Task: estimate the MACE-MPA-0 (machine-learned potential) result for CsScS2 (P63/mmc).
Answer: lowest optical phonon at the zone centre (negative if imaginary) 49.28 cm⁻¹

Q: What does r2SCAN give for TaNbO$_5$ (Pm, monoclinic) (+2.4% (001) biaxial strain, out-of-plane dimension fixed)?
A: The mean distance to the nearest neighbour is 1.958 Å, the shortest distance from Ta to its first shell of neighbours is 1.952 Å and the longest distance from Ta to its first shell of neighbours is 2.162 Å.